{"compound": "Mn–Fe pair (neutral atoms, isolated)", "system": "lowest electronic state found, positive if the Fe end is positive", "method": "scalar-relativistic r²SCAN", "dipole moment function μ(R) at R = 1.8 Å [D]": 0.29, "dipole moment function μ(R) at R = 2 Å [D]": -0.07, "dipole moment function μ(R) at R = 2.2 Å [D]": -0.22}
{"compound": "ZrCl4 adsorbed on bare Pt(111)", "system": "coverage 0.94 per nm², intact", "method": "vdW-DF2", "remark": "the same calculation in r2SCAN+rVV10 missed its lab check", "electronic adsorption energy ΔE_ads, exothermic negative [eV]": -0.90}
{"compound": "Si", "space_group": "Fd-3m", "system": "ordered alloy with C on 1 of 32 Si sites, neutral Si31C cell of symmetry I-43m, in shear on (111) along [11-2], other stresses relaxed", "method": "r2SCAN", "separation of the neighboring silicon atoms pulled apart most when sheared to 17.5% strain [Å]": 2.451, "separation of the neighboring silicon atoms pulled apart most when sheared to 21% strain [Å]": 2.461, "separation of the neighboring silicon atoms pulled apart most when sheared to 24.5% strain [Å]": 2.472, "separation of the neighboring silicon atoms pulled apart most when sheared to 28% strain [Å]": 2.484, "separation of the neighboring silicon atoms pulled apart most when sheared to 31.5% strain [Å]": 2.493, "separation of the neighboring silicon atoms pulled apart most when sheared to 35% strain [Å]": 2.501}
{"compound": "rutile SnO2", "space_group": "P42/mnm", "system": "vacancy of O next to a vacancy of Sn, charge -2", "method": "r2SCAN", "remark": "such values missed their lab check, which had only other elements", "initial-state Sn 3d core-level shift ΔEB with respect to the perfect crystal for the atom at 2.6 Å from the defect centre [eV]": -0.33, "initial-state Sn 3d core-level shift ΔEB with respect to the perfect crystal for the atom at 3.0 Å from the defect centre [eV]": 0.13, "initial-state Sn 3d core-level shift ΔEB with respect to the perfect crystal for the atom at 3.9 Å from the defect centre [eV]": -1.48, "initial-state Sn 3d core-level shift ΔEB with respect to the perfect crystal for the atom at 4.1 Å from the defect centre [eV]": -0.95, "initial-state Sn 3d core-level shift ΔEB with respect to the perfect crystal for the atom at 4.6 Å from the defect centre [eV]": -1.00}
{"compound": "the aqueous cleavage of the Si-Si bond of SiH(OH)-SiH2 in the ring SiH(OH)(SiH2)3 (a cluster model of amorphous silicon) by OH⁻", "system": "3 further explicit waters, etchant at 1 mol/L, associative path", "method": "r²SCAN-D4/SMD//B3LYP-D4", "remark": "this method missed its lab check", "relative Gibbs energy of the pre-reactive complex (25 °C, separated reactants as zero) [kJ/mol]": -22.0, "ΔG‡(TS1) vs. separated reactants (Si–O formation, 25 °C) [kJ/mol]": 30.6, "free-energy difference at 25 °C (first intermediate, an adduct, minus separated reactants) [kJ/mol]": -8.1, "free energy of the second transition state (Si–Si bond breaking) with respect to the isolated reactants at 25 °C [kJ/mol]": -3.7, "Gibbs energy of the 2nd intermediate with respect to the infinitely separated reactants at 25 °C (bond ruptured, new group attached to the centre) [kJ/mol]": -62.8, "free energy at 25 °C of the third activated complex (2 hydrogen transfers) with the separated reactants taken as zero [kJ/mol]": -56.3}
{"compound": "β-Ga2O3", "space_group": "C2/m, #12", "system": "C at an interstitial site (C(i)), net spin 0 μB at charge +4 and 1 μB at charge +3", "method": "DD-r²SCAN", "remark": "one charge is never the lowest (negative U); from an extrapolated curve; such values missed their lab check", "relaxation energy in charge state +3, from the equilibrium geometry of charge state +4 [eV]": 1.98, "S (q = +3, from the q = +4 geometry)": 40}
{"compound": "Ru(EtCp)2 adsorbed on bare θ-TaN(0001), ending in Ta", "system": "coverage 1.12 per nm², reacted: split into RuC14H17 (on Ta) and H (on Ta), 1 Ru-C, 1 C-C and 1 C-H bonds opened and 1 Ru-C bond formed", "method": "vdW-DF2", "remark": "the same calculation in r2SCAN+rVV10 missed its lab check; the surface is metastable, as it has a lower form; other products may be lower", "ΔE_ads, reactive, from the gas phase (exothermic < 0) [eV]": -2.43}
{"compound": "gas-phase reaction Si(CH3)3(OC(CH3)(CHC(CH3)(O))) → Si(CH3)3(OC(CH2)(CHC(CH3)(O))) + H", "method": "a collision-limit estimate on ωB97M(2)//PBE0-D3(BJ) with Lindemann falloff", "remark": "not checked against measurements", "upper-limit log10 k (k in s⁻¹) at 300 °C with 100 Pa of N2 as bath gas": -17.4}
{"compound": "Ir(CH3CH(CH2)CH3)F5 adsorbed on Al/Ir-terminated IrAl(110)", "method": "optB88-vdW//rev-vdW-DF2", "remark": "the same calculation in rev-vdW-DF2 missed its lab check; a bond is so stretched that an adsorbate may be little more than its pieces; some starts fell apart, so it may be short-lived", "formation energy relative to Ir(s), CH4(g), HF(g) and H2(g) [eV]": 2.08}
{"compound": "amorphous SiO2 with 4.1 OH per nm², carrying the product of O-H* + MoO2Br2 → O-MoO2Br* + HBr", "system": "reaction MoO2Br* + H2 → MoHO2* + HBr, 1.45 nm² cell", "method": "HSE06-D3(BJ)//r²SCAN+rVV10", "remark": "not checked against measurements; one patch of a glass that a learned potential made; the reference surface relaxed to a lower form; the slab has a lower form", "reaction energy to the adsorbed products, relative to the separated reactants [eV]": 1.01, "reaction energy including product desorption, relative to the separated reactants [eV]": 1.31, "desorption energy of the gaseous by-product [eV]": 0.30}
{"compound": "wurtzite AlN", "space_group": "P63mc", "system": "C on N's site, charge -1, no free-carrier scattering, 1e20 defects/cm³", "method": "HSE06 (partly with r²SCAN force constants) + T-matrix and Boltzmann transport", "remark": "the same calculation in r2SCAN missed its lab check on dopants that give free carriers; the defect's scattering is probably a little low; the change in the bonds probably reaches beyond the atoms calculated", "κ_lat perpendicular to c at 300 K [W m-1 K-1]": 309, "κph(300 K) along c [W m-1 K-1]": 279}
{"compound": "SiH(CH3)3 adsorbed on Ir(111)", "method": "rev-vdW-DF2", "change in zero-point energy upon adsorption [eV]": -0.04, "Bader charge on the adsorbate (net) [e]": 0.01, "work function change upon adsorption at one adsorbate per 1.03 nm² [eV]": -0.24, "wavenumber of the stiffest harmonic adsorbate mode [cm-1]": 3019}